LC-ωPBE-D3(BJ)/SMD//B3LYP-D4 predicts that Ti-O bond scission by aqueous OH⁻ in Ti(OH)3-OSi(OH)3 (a model cluster for Ti silicate) (3 further explicit waters, etchant at 1 mol/L, hydrolysis) (remark: this method missed its lab check; includes the metal's uptake of water; the metal may hold too few waters; forms with a further bridge, which can be much lower, were left out) has a free energy of the pre-reaction complex with respect to the isolated reactants at 25 °C of -50.6 kJ/mol and a Gibbs free energy of the product complex relative to the separated reactants at 25 °C of -29.4 kJ/mol. r²SCAN-D4/SMD//B3LYP-D4 gives splitting of SiF3–CH3 (a cluster mimicking low-k organosilica) at the Si–C bond by OH⁻ under aqueous conditions (6 further explicit waters, etchant at 1 mol/L, associative path) (remark: this method missed its lab check) a free energy of the pre-reaction complex with respect to the isolated reactants at 25 °C of 27.0 kJ/mol, a ΔG at 25 °C from the separated reactants to the first transition state (Si–O bond formation with hydrogen transfer) of 36.9 kJ/mol, a ΔG(separated reactants → intermediate adduct) at 25 °C of -41.5 kJ/mol, a Gibbs energy of the second transition state relative to the separated reactants (Si-O forms, Si-C breaks and H transfer, 25 °C) of 83.7 kJ/mol and a Gibbs free energy of the product complex relative to the separated reactants at 25 °C of -145.2 kJ/mol. ωB97M-V/C-PCM//B3LYP-D4 predicts that the aqueous cleavage of the Zr-O bond of Zr(OH)3-OZr(OH)3 (a cluster model of ZrO2) by H2SO4 (3 further explicit waters, etchant at 1 mol/L, its parts already together, a path on which the metal first binds the new group) (remark: this method missed its lab check; includes the metal's uptake of water; the metal may hold too few waters; forms with a further bridge, which can be much lower, were left out) has a free energy of the pre-reaction complex with respect to the isolated reactants at 25 °C of -143.5 kJ/mol, a Gibbs free energy of the first transition state (Zr-O bond formation) relative to the separated reactants at 25 °C of -119.2 kJ/mol, a ΔG(INT1) at 25 °C relative to separated reactants (scissile bond intact, incoming non-water ligand coordinated to the metal) of -208.3 kJ/mol, a free energy of intermediate 2, with the bond unbroken and a new non-aqua ligand on the metal centre, relative to the isolated reactants at 25 °C of -149.9 kJ/mol, a Gibbs free energy change from the isolated reactants to transition state 3 (zirconium–oxygen bond scission) at 25 °C of -139.9 kJ/mol and a Gibbs free energy of the product complex relative to the separated reactants at 25 °C of -131.0 kJ/mol. LC-ωPBE-D3(BJ)/SMD//B3LYP-D4 predicts that the aqueous cleavage of the Si-Ge bond of Si(OSiH3)3-GeH3 (a cluster model of SiGe under its native oxide) by water (3 further explicit waters, in pure water, associative path) (remark: this method missed its lab check) has a free energy of the pre-reaction complex with respect to the isolated reactants at 25 °C of 26.4 kJ/mol, a Gibbs free energy of the first transition state (Si-O bond formation) relative to the separated reactants at 25 °C of 51.9 kJ/mol, a G_rel of the 1st intermediate (adduct, T = 25 °C, referenced to separated reactants) of 49.7 kJ/mol, a G_rel of transition state 2 (H transfer and Si–Ge bond rupture, 25 °C, zero at the isolated reactants) of 105.6 kJ/mol, a ΔG(separated reactants → Int2) at 25 °C, with the bond cleaved and a new substituent on the central atom of 70.9 kJ/mol and a Gibbs free energy of the product complex relative to the separated reactants at 25 °C of -81.9 kJ/mol. ωB97M-V/C-PCM//B3LYP-D4 gives the rupture of the Si–N linkage upon H2PO4⁻ attack on SiF3–NHSiH3 (a molecular model of silicon nitride) in aqueous media (3 further explicit waters, etchant at 1 mol/L, associative path) (remark: this method missed its lab check) a free energy of the pre-reaction complex with respect to the isolated reactants at 25 °C of 18.9 kJ/mol, a Gibbs free energy of the first transition state (Si-O bond formation) relative to the separated reactants at 25 °C of 26.5 kJ/mol, a G_rel of the 1st intermediate (adduct, T = 25 °C, referenced to separated reactants) of -26.1 kJ/mol, a free energy at 25 °C of the second activated complex (2 hydrogen transfers) relative to the sum of the individual reactant free energies of 22.5 kJ/mol, a Gibbs energy ΔG of the 2nd intermediate (addition complex) relative to the infinitely separated reactants at 25 °C of -16.3 kJ/mol and a Gibbs energy at 25 °C of the third activated complex (formation of the Si–O bond and transfer of hydrogen) taking the separated reactants as zero of 5.2 kJ/mol. r²SCAN-D4/SMD//B3LYP-D4 predicts that the aqueous etch step in which the Si-O bond of the Hf-silicate cluster Si(OH)3-OHf(OH)3 is acid-hydrolyzed with H3O⁺ (3 further explicit waters, etchant at 1 mol/L, associative path) (remark: this method missed its lab check; includes the metal's uptake of water; the metal may hold too few waters; forms with a further bridge, which can be much lower, were left out) has a free energy of the pre-reaction complex with respect to the isolated reactants at 25 °C of -56.3 kJ/mol, a Gibbs free energy of the first transition state (Si-O bond formation) relative to the separated reactants at 25 °C of 16.2 kJ/mol, a G_rel of the 1st intermediate (adduct, T = 25 °C, referenced to separated reactants) of 6.8 kJ/mol, a relative free energy of the second transition structure (H transfer) at 25 °C, with the sum of the isolated reactants set to zero of 3.3 kJ/mol, a Gibbs energy ΔG of the 2nd intermediate (addition complex) relative to the infinitely separated reactants at 25 °C of -4.5 kJ/mol and a Gibbs free energy change from the isolated reactants to transition state 3 (silicon–oxygen bond scission) at 25 °C of 9.9 kJ/mol. ωB97M-V/C-PCM//B3LYP-D4 predicts that the aqueous cleavage of the Si-O bond of Si(OH)-O at a corner of the prism Si6O9, on the edge between its two triangles, whose other corners bear H (a cluster model of SiO2) by water (3 further explicit waters, in pure water, associative path) (remark: this method missed its lab check) has a free energy of the pre-reaction complex with respect to the isolated reactants at 25 °C of 18.4 kJ/mol, a Gibbs free energy of the first transition state (Si-O bond formation) relative to the separated reactants at 25 °C of 49.1 kJ/mol, a G_rel of the 1st intermediate (adduct, T = 25 °C, referenced to separated reactants) of 45.7 kJ/mol, a Gibbs energy ΔG of the 2nd intermediate (addition complex) relative to the infinitely separated reactants at 25 °C of 90.8 kJ/mol, a Gibbs free energy of the third transition state (Si–O cleavage with 2 H transfers) relative to the separated reactants at 25 °C of 104.3 kJ/mol and a Gibbs free energy of the product complex relative to the separated reactants at 25 °C of 15.4 kJ/mol. ωB97M-V/SMD//B3LYP-D4 gives the aqueous cleavage of the Si-O bond of Si(CH3)3-OSi(OH)3 (a cluster model of a silylated oxide or low-k film) by acetic acid (3 further explicit waters, etchant at 1 mol/L, associative path) (remark: this method missed its lab check) a free energy of the pre-reaction complex with respect to the isolated reactants at 25 °C of 13.7 kJ/mol, a Gibbs activation energy ΔG‡ of TS1 measured from the separate reactants (2 H transfers with formation of the Si-O bond, 25 °C) of 117.5 kJ/mol, a ΔG(separated reactants → intermediate adduct) at 25 °C of 111.7 kJ/mol, a G_rel of transition state 2 (H transfer and Si–O bond rupture, 25 °C, zero at the isolated reactants) of 113.4 kJ/mol and a Gibbs free energy of the product complex relative to the separated reactants at 25 °C of 39.3 kJ/mol. r²SCAN-D4/SMD//B3LYP-D4 predicts that the aqueous cleavage of the Si-O bond of Si(OH)3-OTi(OH)3 (a cluster model of a silicate of Ti) by acid hydrolysis with H3O⁺ (3 further explicit waters, etchant at 1 mol/L, associative path) (remark: this method missed its lab check; includes the metal's uptake of water; the metal may hold too few waters; forms with a further bridge, which can be much lower, were left out) has a free energy of the pre-reaction complex with respect to the isolated reactants at 25 °C of 9.4 kJ/mol, a Gibbs free energy of the first transition state (Si-O bond formation) relative to the separated reactants at 25 °C of 59.3 kJ/mol, a G_rel of the 1st intermediate (adduct, T = 25 °C, referenced to separated reactants) of 44.6 kJ/mol, a Gibbs energy ΔG of the 2nd intermediate (addition complex) relative to the infinitely separated reactants at 25 °C of 58.4 kJ/mol, a Gibbs free energy change from the isolated reactants to transition state 3 (silicon–oxygen bond scission) at 25 °C of 65.4 kJ/mol and a Gibbs free energy of the product complex relative to the separated reactants at 25 °C of 28.2 kJ/mol. ωB97M-V/C-PCM//B3LYP-D4 predicts that the oxidation of the silicon model compound Si(SiH3)2F–H at the Si–H bond with HO2⁻ in water (3 further explicit waters, etchant at 1 mol/L, multistep oxidation) (remark: this method missed its lab check) has a free energy of the pre-reaction complex with respect to the isolated reactants at 25 °C of 8.5 kJ/mol, a ΔG(separated reactants → intermediate adduct) at 25 °C of -38.5 kJ/mol and a Gibbs free energy of the product complex relative to the separated reactants at 25 °C of -455.0 kJ/mol. ωB97M-V/C-PCM//B3LYP-D4 predicts that H3PO4-induced Hf–O bond scission in HfF3-OSi(OH)3 (a cluster representing hafnium silicate) in water (3 further explicit waters, etchant at 1 mol/L, a path on which the metal first binds the new group) (remark: this method missed its lab check; includes the metal's uptake of water; the metal may hold too few waters; forms with a further bridge, which can be much lower, were left out) has a free energy of the pre-reaction complex with respect to the isolated reactants at 25 °C of -129.3 kJ/mol, a ΔG(INT1) at 25 °C relative to separated reactants (scissile bond intact, incoming non-water ligand coordinated to the metal) of -70.5 kJ/mol, a free energy of intermediate 2, with the bond unbroken and a new non-aqua ligand on the metal centre, relative to the isolated reactants at 25 °C of -149.3 kJ/mol, a G_rel of the 3rd TS (H transfer, T = 25 °C, zero at separated reactants) of -116.6 kJ/mol, a free-energy change from the separated reactants to the third intermediate at 25 °C (scissile bond intact, incoming non-water group coordinated to the metal) of -126.4 kJ/mol and a Gibbs free energy of the product complex relative to the separated reactants at 25 °C of -133.2 kJ/mol. r²SCAN-D4/SMD//B3LYP-D4 gives the aqueous reaction Si(CH3)3-CH3 + H2O (Si–C cleavage, low-k organosilicate cluster model) (3 further explicit waters, in pure water, dissociative path) (remark: this method missed its lab check) a free energy of the pre-reaction complex with respect to the isolated reactants at 25 °C of 20.7 kJ/mol, a Gibbs energy of the first transition state relative to the separated reactants (Si-C breaks and H transfer, 25 °C) of 202.7 kJ/mol, a ΔG of INT relative to isolated reactants at 25 °C (bond broken, vacated site empty) of 199.0 kJ/mol and a Gibbs free energy of the product complex relative to the separated reactants at 25 °C of -79.6 kJ/mol. r²SCAN-D4/SMD//B3LYP-D4 predicts that the oxidation of the Si–Ge bond in the SiGe cluster model SiHF2-GeH3 by H2O2 in aqueous solution (3 further explicit waters, etchant at 1 mol/L, multistep oxidation) (remark: this method missed its lab check) has a free energy of the pre-reaction complex with respect to the isolated reactants at 25 °C of 24.9 kJ/mol, a ΔG at 25 °C from the separated reactants to the first transition state (Si–O bond formation with hydrogen transfer) of 19.2 kJ/mol, a ΔG(separated reactants → intermediate adduct) at 25 °C of 18.1 kJ/mol, a ΔG(isolated reactants → TS2) at 25 °C (Ge-O formation, Si-Ge and O-O cleavage and H transfer in TS2) of 16.8 kJ/mol and a Gibbs free energy of the product complex relative to the separated reactants at 25 °C of -445.7 kJ/mol. r²SCAN-D4/SMD//B3LYP-D4 gives the aqueous scission of the indium–nitrogen bond in In(OH)F(H2O)-NHIn(OH)2(H2O) (a molecular model for InN) by HF in the presence of H3O⁺ (3 further explicit waters, etchant at 1 mol/L, its parts already together, a path on which the metal first binds the new group) (remark: this method missed its lab check; includes the metal's uptake of water; the metal may hold too few waters; forms with a further bridge, which can be much lower, were left out) a free energy of the pre-reaction complex with respect to the isolated reactants at 25 °C of -103.6 kJ/mol, a Gibbs free energy of the first transition state (In-F bond formation) relative to the separated reactants at 25 °C of -97.4 kJ/mol, a ΔG of the intermediate vs. separated reactants (bond intact, new ligand other than H2O on the metal, 25 °C) of -131.6 kJ/mol, a G_rel of transition state 2 (H transfer and In–N bond rupture, 25 °C, zero at the isolated reactants) of -52.2 kJ/mol and a Gibbs free energy of the product complex relative to the separated reactants at 25 °C of -138.1 kJ/mol. r²SCAN-D4/SMD//B3LYP-D4 gives the attack of F⁻(aq) that cleaves the Ga–O linkage in Ga(OH)2(H2O)–OSi(OH)3 (a molecular model of gallium silicate) (3 further explicit waters, etchant at 1 mol/L, a path on which the metal first binds the new group) (remark: this method missed its lab check; includes the metal's uptake of water; the metal may hold too few waters; forms with a further bridge, which can be much lower, were left out) a free energy of the pre-reaction complex with respect to the isolated reactants at 25 °C of -24.3 kJ/mol, a Gibbs free energy of the first transition state (Ga-F bond formation) relative to the separated reactants at 25 °C of -1.4 kJ/mol, a ΔG(INT1) at 25 °C relative to separated reactants (scissile bond intact, incoming non-water ligand coordinated to the metal) of -40.5 kJ/mol, a free energy at 25 °C of the second activated complex (2 hydrogen transfers) relative to the sum of the individual reactant free energies of 0.7 kJ/mol, a free energy of intermediate 2, with the bond unbroken and a new non-aqua ligand on the metal centre, relative to the isolated reactants at 25 °C of -17.3 kJ/mol and a Gibbs free energy change from the isolated reactants to transition state 3 (gallium–oxygen bond scission) at 25 °C of -14.3 kJ/mol. r²SCAN-D4/SMD//B3LYP-D4 predicts that Y–O bond cleavage in the yttrium silicate cluster model Y(OH)2(H2O)–OSi(OH)3 by HF with H3O⁺ in aqueous solution (3 further explicit waters, etchant at 1 mol/L, its parts already together, a path on which the metal first binds the new group) (remark: this method missed its lab check; includes the metal's uptake of water; the metal may hold too few waters; forms with a further bridge, which can be much lower, were left out) has a free energy of the pre-reaction complex with respect to the isolated reactants at 25 °C of -131.4 kJ/mol, a Gibbs free energy of the first transition state (Y-F bond formation) relative to the separated reactants at 25 °C of -119.7 kJ/mol, a ΔG(INT1) at 25 °C relative to separated reactants (scissile bond intact, incoming non-water ligand coordinated to the metal) of -168.4 kJ/mol, a free energy of intermediate 2, with the bond unbroken and a new non-aqua ligand on the metal centre, relative to the isolated reactants at 25 °C of -122.5 kJ/mol and a Gibbs free energy of the product complex relative to the separated reactants at 25 °C of -126.6 kJ/mol.